Simulation summary

1. gaseous AlH3(NH3)⁺, doublet, cation of: amminetrihydridoaluminium: ωB97X-D3(BJ) ∠(H–Al–N)_max 113 degrees
2. C [Fd-3m], coherent twin boundary on (111), under 2% compressive biaxial strain in the plane, repeated every 35 Å: HSE06 on r²SCAN geometries (remark: not checked against measurements; a shift away from the gap comes only from the repetition) calculated band gap reduction -0.040 eV, ΔEv relative to the perfect crystal 0.019 eV, conduction band minimum relative to that of the pristine bulk 0.059 eV
3. an O vacancy in amorphous InGaZnO4 of low density (4.75 g/cm³), 168-atom sample no. 4, Fermi level at the conduction band minimum, against ½O2: HISS (remark: a learned potential made the glass; not checked against measurements; corrected for the glass's own relaxation) E_f + Em (lowest formation energy, long-range migration barrier), q = +2 5.12 eV
4. gas-phase reaction HiPr-amd → CH3CH(CH3)NHC(CH3)N + CH3CHCH3, HiPr-amd: N,N'-diisopropylacetamidine: ωB97M(2)//PBE0-D3(BJ) (remark: not checked against measurements) molar reaction enthalpy at 298 K 331.1 kJ mol⁻¹
5. gaseous BMe(NEt2), name: (diethylamido)(methyl)boron: r²SCAN-D4//ωB97X-D3(BJ) (remark: not checked against measurements; more diffuse functions might bind the anion more; the ion is at best metastable) EA_adiab -0.26 eV, anion vertical detachment energy -0.05 eV
6. gaseous FeCpEt(CO), name: carbonyl(cyclopentadienyl)(ethyl)iron: ωB97M-V//ωB97X-D3(BJ) (remark: not checked against measurements; the double hybrid and the other functionals disagree; a ground state's spin is unsure) adiabatic electron affinity (anion optimises to a rearranged structure) 0.97 eV
7. transition state in the aqueous cleavage of the Si-O bond of Si(CH3)3-OSi(OH)3 (a cluster model of a silylated oxide or low-k film) by water (helped by NH3), 3 further explicit waters, etchant at 1 mol/L, direct path with no adduct; at this point: Si-O forms, Si-O breaks and H transfer: B3LYP-D4/C-PCM Si(central)–O(leaving) bond length 1.927 Å, imaginary-mode frequency νi (magnitude) 708 cm^-1, silicon–oxygen separation along the forming bond 1.977 Å, entering group–reaction centre–leaving group angle 177 degrees
8. SiMeCl3 adsorbed on bare TiN(100), 0.86 intact molecules per nm²: r²SCAN+rVV10 (remark: at best metastable, as a reacted form is lower in r2SCAN+rVV10) E_def(surface) 0.89 eV, energy cost of distorting the adsorbate from its free geometry to its adsorbed geometry 4.08 eV, adsorbate-surface interaction energy relative to the deformed fragments -6.75 eV, adsorption energy contribution from nonlocal vdW correlation -0.62 eV
9. amorphous SiO₂ surface at a coverage of 4.1 OH per nm², C atom (in C7H20NSi, which has no bond to the surface; bonded to 3 H and C; one of 2 alike) of reacted SiMe3(NEt2) (turned into C7H20NSi (with H from the slab, with no bond to the surface)), adsorption density 0.69 nm⁻²: PBEsol ΔSCF on r²SCAN+rVV10 geometries (remark: not checked against measurements; one small patch, and a learned potential made the glass; the surface is metastable, as it has a lower form; other products may be lower) core-level C 1s binding-energy shift (relative to C bonded to 3 H and C in gaseous SiMe3(NEt2)) 0.77 eV
10. perovskite (SrTiO₃)_4 containing 1 Sr-site La and 1 Ti-site Al, lowest arrangement found, (111) film at +2% biaxial strain, space group P1, pseudocubic axes a ≤ b ≤ c: LDA (remark: not checked against measurements; for one orientation of the dopants) unit-cell dimension a 3.853 Å, b 3.855 Å, c-axis length 3.870 Å, V per formula unit 57.45 Å^3, mean angle subtended at a shared anion by adjacent octahedral cations 168.3 degrees, largest absolute difference between a cell angle and 90° 1.4 degrees
11. one Se adatom on the S-terminated face of free-standing Janus WSSe monolayer (2H phase): HSE06 most stable charge state for EF at midgap 0.00 e, only stable charge state q 0.00 e
12. amorphous InGaZnO_x (In/Ga/Zn molar ratio 2/1/1), In atom (bonded to 5 O at 2.04 to 2.22 Å), defect-free, melt-quenched sample 2: LAK on r²SCAN geometries (remark: such values missed their lab check, which had only other elements; a learned potential made the glass) ¹¹⁵In NQCC (C_Q) 255 MHz
13. N₂H₄* → NH₂NH* + H* on Cp-precovered Ru(0001) (1.9 Cp/nm²), surface cell area 1.59 nm²: RPBE//rev-vdW-DF2 (remark: not checked against measurements) energy of reaction with all species adsorbed separately -0.77 eV
14. a-HfO₂ with a surface OH coverage of 6.7 per nm², H2O adsorbed on a full inhibitor layer of benzenethiol (bound by PhSH + OH* → C6H5S* + H2O; 4.2 per nm²), 1.19 nm² supercell: transition-state theory on HSE06-D3(BJ)//r²SCAN+rVV10 (remark: r2SCAN+rVV10 missed its lab check on layers' densities and losses; one patch of a glass that a learned potential made) activation energy for molecular desorption from the Arrhenius equation at 250 °C 0.89 eV, log10 of the molecular desorption rate constant in s⁻¹ at 150 °C 5.9, log10 of the molecular desorption rate constant in s⁻¹ at 250 °C 8.0, log10 of the molecular desorption rate constant in s⁻¹ at 350 °C 9.3, log10 of the molecular desorption rate constant in s⁻¹ at 450 °C 10.3
15. dissociative electron attachment to gas-phase AlCl(SH) yielding Al(SH)⁻ + Cl: CCSD(T)//ωB97X-D3(BJ) (remark: not checked against measurements) thermodynamic energy threshold E_thr at 0 K 2.94 eV
16. the gas-phase dissociative ionization e⁻ + CF3OCH3 → CF3 + OCH3⁺ (rearranged) + 2 e⁻, parent molecule: methyl trifluoromethyl ether: B2GP-PLYP-D3(BJ)//ωB97X-D3(BJ) (remark: this method's mean absolute error is over its lab check's limit) thermodynamic energy threshold E_thr at 0 K 11.53 eV
17. SiHMe3 adsorbed on Si(100)-(2×1), with one OH and one H on each dimer, and every OH on the same side of the row, 0.85 intact molecules per nm²: RPBE-D3//r²SCAN+rVV10 (remark: not checked against measurements) electronic adsorption energy ΔE_ads, exothermic negative -0.39 eV
18. orthorhombic ScSi [Cmcm], (111)-oriented surface, outer planes as cut: Si/Si/Sc/Sc at depths of 0.0/1.7/1.9/2.5 Å, axes: 4.0 × 9.9 × 3.7 Å: optB88-vdW//rev-vdW-DF2 (remark: not checked against measurements) work function 5.1 eV
19. hydroxylated (0001) slab of hexagonal La₂O₃ (OH coverage: 10.0 nm⁻²), O atom (in CH3O3S; bonded to S, and to La of the surface; accepting an H bond from O) of the adsorbed product of the step OH* + MeSO3H → O3SMe* + H2O, adsorption density 0.83 nm⁻²: r²SCAN ΔSCF on r²SCAN+rVV10 geometries (remark: not checked against measurements; one of several forms of this termination; the surface is metastable, as it has a lower form; the product may have lower forms; a little less sure, as it converged slowly) O 1s core-level shift vs. S-bonded O in gaseous MeSO3H -2.26 eV, final-state (screening) part of the O 1s shift (relative to O bonded to S in gaseous MeSO3H) -1.52 eV
20. wurtzite GaN with Y on 8.33% of the cation sites, (0001) film at +3% biaxial strain, one quasi-random Ga44Y4N48 cell, lowest unconstrained path found for polarization reversal in 48 formula units: r²SCAN+rVV10 V‡ per cation site 24.75 Å^3, c/a ratio at the transition state 1.550, calculated bandgap energy (at the transition state) 1.8 eV
21. Li-Si co-doped wurtzite GaN with 12.5% Li and 25% Si on the cation sites, fully relaxed, single Ga₃₀Si₁₂Li₆N₄₈ SQS, single domain: r²SCAN+rVV10 (remark: not checked against measurements) piezoelectric stress coefficient e33 0.78 C m⁻², piezoelectric stress coefficient e31 -0.37 C m⁻², piezoelectric stress coefficient e15 -0.25 C m⁻², piezoelectric modulus e31,f of a laterally clamped film -0.56 C m⁻²
22. gas-phase reaction Ge(nPr)4 → GeH(nPr)3 + propene: ωB97M-V//PBE0-D3(BJ) (remark: not checked against measurements) enthalpy change of the reaction at 298 K 107.4 kJ mol⁻¹, Gibbs energy change on reaction at 298 K and 1 bar 51 kJ mol⁻¹, Gibbs energy change on reaction at 500 K and 1 bar 10 kJ mol⁻¹, Gibbs energy change on reaction at 700 K and 1 bar -30 kJ mol⁻¹
23. amorphous InGaZnO_x (In/Ga/Zn molar ratio 4/1/1), In atom (bonded to 6 O at 2.10 to 2.33 Å), defect-free, melt-quenched sample 1: r²SCAN (remark: such values missed their lab check, which had only other elements; a learned potential made the glass; the sign means little, as η is near 1) ¹¹⁵In NQCC (C_Q) 161 MHz, electric field gradient asymmetry parameter 1
24. P6_3mc GaN with a substitutional Ge_Ga concentration of 9.2×10²⁰ cm⁻³ (2.08% of Ga sites), periodically doped with neutral impurities, r2SCAN cell parameters from before doping, excluding SOC: LAK on r²SCAN geometries (remark: not checked against measurements) EF − EC (undoped host with the same number of electrons in jellium) 1.137 eV